Calculated properties

Within r²SCAN+rVV10 on rescaled PBEsol geometries, the ledge along [1-10] on the (110)-oriented surface of Cu (Fm-3m) (unreconstructed, one layer high) (remark: this method missed its lab check; not converged with the slab's thickness or the k-mesh) is found to have a step formation energy β per unit length extrapolated to infinite terrace width from 5.4–16.1 Å wide terraces of 6.9 meV/Å.